DFT results

r2SCAN predicts that Ni₂Pt₃ (space group Cmmm, orthorhombic) has a net spin moment of 0.6 μB/atom.
HSE06 gives YSc₂N₃ (space group P-3m1, trigonal) a net spin moment of 0.0 μB/atom.
r2SCAN+U predicts that NiGe₂O₅ (space group P-1, triclinic) has a net spin moment of 0.0 μB/atom.
r2SCAN gives Sr4CuO5 (space group Cmcm) a net spin moment of 0.0 μB/atom.
r2SCAN predicts that RbLi(NO₃)₂ (space group R-3, rhombohedral) has a net spin moment of 0.0 μB/atom.
r2SCAN+rVV10 gives In₄SnTe₃ (space group I4/mcm, tetragonal) a net spin moment of 0.0 μB/atom.
r2SCAN gives tungsten mononitride (WN) (space group P6₃mc, hexagonal) a net spin moment of 0.0 μB/atom.
r2SCAN+rVV10 predicts that K₂Na₆Bi₂O₄Te₃ (space group P-1, triclinic) has a net spin moment of 0.0 μB/atom.
r2SCAN gives Zn₂GeO₃ (space group Fm-3c, cubic) a net spin moment of 0.0 μB/atom.
r2SCAN+rVV10 gives Pd₅Hg₈Te₂ (space group P-4m2, tetragonal) a net spin moment of 0.0 μB/atom.
HSE06 gives Al2VO4 (space group Imma) a net spin moment of 0.0 μB/atom.
r2SCAN predicts that NiAl2 (space group Fm-3m) has a net spin moment of 0.0 μB/atom.